Simulation summary

* zinc blende ZnS, stress-free: HSE06 on r²SCAN+rVV10 geometries (remark: not checked against measurements) valence band top measured from that of the wurtzite phase, using anion alignment -0.02 eV, ΔE_c relative to wurtzite (anion-aligned) -0.08 eV